Task: estimate the r2SCAN shifted to the HSE06 gap result for Ga2SiO4F2 in Pnma, No. 62.
Answer: refractive index at 589 nm (along a) 1.67, refractive index at 589 nm (along b) 1.69 and refractive index at 589 nm (along c) 1.66

Q: What does r2SCAN+U shifted to the HSE06 gap give for Zn2FeTa2O8 in C2/c, No. 15?
A: The refractive index at 589 nm (at 27° from a) is 2.15, the refractive index at 589 nm (along b) is 2.16 and the refractive index at 589 nm (at 28° from c) is 2.19.

Task: estimate the r2SCAN+U shifted to the HSE06 gap result for Ag2MnAuCl8 in P-1.
Answer: refractive index at 589 nm (at 41° from c) 1.75, refractive index at 589 nm (at 39° from a) 3.06 and refractive index at 589 nm (at 32° from b) 3.23

Q: What does r2SCAN shifted to the HSE06 gap give for KGaOS in Pmc21, No. 26?
A: The refractive index at 589 nm (along a) is 2.04, the refractive index at 589 nm (along b) is 1.88 and the refractive index at 589 nm (along c) is 1.82.

Q: What does r2SCAN+U shifted to the HSE06 gap give for Rb2MnF5 in P4/mmm, No. 123?
A: The refractive index at 589 nm (across c) is 1.46 and the refractive index at 589 nm (along c) is 1.42.

Q: What does r2SCAN+rVV10 shifted to the HSE06 gap give for Ba4SnTe5 in I4/mmm?
A: The refractive index at 589 nm (across c) is 2.35 and the refractive index at 589 nm (along c) is 3.02.

Q: What does r2SCAN shifted to the HSE06 gap give for BaUTiO6 in P21/c, No. 14?
A: The refractive index at 589 nm (along b) is 2.00, the refractive index at 589 nm (nearly perpendicular to the ab plane) is 2.03 and the refractive index at 589 nm (at 9° from a) is 2.09.

Task: estimate the r2SCAN shifted to the HSE06 gap + SOC result for CsTlBeBr4 in P21/m, No. 11.
Answer: refractive index at 589 nm (along b) 1.93, refractive index at 589 nm (nearly perpendicular to the ab plane) 1.97 and refractive index at 589 nm (at 6° from a) 1.99

Task: estimate the r2SCAN+U shifted to the HSE06 gap result for BaTi8O16 in P-1, No. 2.
Answer: refractive index at 589 nm (at 15° from a) 1.84, refractive index at 589 nm (at 25° from c) 2.06 and refractive index at 589 nm (at 5° from b) 2.20

Q: What does r2SCAN shifted to the HSE06 gap give for ErYO2Te in P21/m, No. 11?
A: The refractive index at 589 nm (perpendicular to the bc plane) is 2.41, the refractive index at 589 nm (along b) is 2.47 and the refractive index at 589 nm (along c) is 2.59.

Q: What does r2SCAN+rVV10 shifted to the HSE06 gap give for C14H8Br2 in P21, No. 4?
A: The refractive index at 589 nm (along b) is 1.76, the refractive index at 589 nm (at 14° from a) is 2.10 and the refractive index at 589 nm (at 10° from c) is 2.39.

Task: estimate the r2SCAN+rVV10 shifted to the HSE06 gap result for LuSBr in Pmmn, No. 59.
Answer: refractive index at 589 nm (along a) 2.24, refractive index at 589 nm (along b) 2.28 and refractive index at 589 nm (along c) 2.14

Task: estimate the r2SCAN shifted to the HSE06 gap result for Ga2CrNpO8 in Cmmm, No. 65.
Answer: refractive index at 589 nm (along a) 2.67, refractive index at 589 nm (along b) 2.19 and refractive index at 589 nm (along c) 2.49

Task: estimate the r2SCAN shifted to the HSE06 gap result for Na5HF4 in R-3m, No. 166.
Answer: refractive index at 589 nm (across c) 1.42 and refractive index at 589 nm (along c) 1.40

Task: estimate the r2SCAN+rVV10 shifted to the HSE06 gap result for KCeBr5 in C2/c, No. 15.
Answer: refractive index at 589 nm (at 8° from c) 2.09, refractive index at 589 nm (along b) 2.26 and refractive index at 589 nm (nearly perpendicular to the bc plane) 2.31

Q: What does r2SCAN+rVV10 shifted to the HSE06 gap give for NaLiWS4 in Cmcm, No. 63?
A: The refractive index at 589 nm (along a) is 2.49, the refractive index at 589 nm (along b) is 2.56 and the refractive index at 589 nm (along c) is 2.53.

Task: estimate the r2SCAN+U shifted to the HSE06 gap result for Sr2La2CoFeO8 in Pm, No. 6.
Answer: refractive index at 589 nm (perpendicular to the ab plane) 2.17, refractive index at 589 nm (along b) 2.63 and refractive index at 589 nm (along a) 2.66

Q: What does r2SCAN shifted to the HSE06 gap give for AgRuTeO6 in P-31c, No. 163?
A: The refractive index at 589 nm (across c) is 2.43 and the refractive index at 589 nm (along c) is 2.20.

Q: What does r2SCAN shifted to the HSE06 gap give for KCO2N3 in P21/c?
A: The refractive index at 589 nm (at 12° from c) is 1.51, the refractive index at 589 nm (along b) is 1.61 and the refractive index at 589 nm (at 31° from a) is 2.02.

Task: estimate the r2SCAN shifted to the HSE06 gap result for Mg2InTaN4 in I-42m.
Answer: refractive index at 589 nm (across c) 2.37 and refractive index at 589 nm (along c) 2.29

Q: What does r2SCAN+U shifted to the HSE06 gap give for Mn5O8 in C2/m, No. 12?
A: The refractive index at 589 nm (at 11° from a) is 2.14, the refractive index at 589 nm (at 30° from c) is 2.37 and the refractive index at 589 nm (along b) is 2.52.

Q: What does r2SCAN+rVV10 shifted to the HSE06 gap give for SrSn3S4 in Pm, No. 6?
A: The refractive index at 589 nm (along a) is 3.55, the refractive index at 589 nm (perpendicular to the ab plane) is 3.67 and the refractive index at 589 nm (along b) is 4.41.

Task: estimate the r2SCAN+rVV10 shifted to the HSE06 gap result for Cs3PaSe4 in Cmmm, No. 65.
Answer: refractive index at 589 nm (along a) 2.18, refractive index at 589 nm (along b) 2.45 and refractive index at 589 nm (along c) 2.42

Task: estimate the r2SCAN shifted to the HSE06 gap result for Cs3WH7 in Fmm2, No. 42.
Answer: refractive index at 589 nm (along a) 1.88, refractive index at 589 nm (along b) 1.89 and refractive index at 589 nm (along c) 1.87